1. scheelite-type barium molybdate(VI) (I4_1/a), substitutional titanium on the molybdenum site, 1 out of 4: PBEsol substitution energy 2.60 eV
2. CrCo4 (I4/m): SevenNet-0 (machine-learned potential) (remark: without LO-TO splitting) top optical phonon 238 cm-1
3. TaPd2 (Immm), substitutional bismuth on the tantalum site, 1 out of 9: r²SCAN+SOC (remark: doubtful: it includes the strain energy of another functional's geometry) substitution energy 1.98 eV
4. CsRb3Cd4O2Se4 (P1): r²SCAN hole mass (harmonic mean over directions) 0.697 m_e, energy of mixing from Cs2Cd2OSe2 and Rb2Cd2OSe2 in the C2/m structure 2.769 meV/atom
5. CdHg3Zn4Te8 (Pmm2): r²SCAN lattice constant a 4.472 Å, lattice constant b 8.969 Å, lattice constant c 12.72 Å
6. Cu2SiSeTe2 (Cmc21): r²SCAN energy of formation -0.16 eV/atom
7. VHf2TaC4 (R-3m), (11-20) face, 4.7 Å thin film: HSE06 (remark: doubtful: it includes the strain energy of another functional's geometry) surface energy 3.69 J/m2
8. rhombohedral Ba2BiSbO6, substitutional zinc on the bismuth site, 1 out of 4: HSEsol (remark: doubtful) net spin moment of the cell 0.250 μB, largest spin moment on one atom 0.017 μB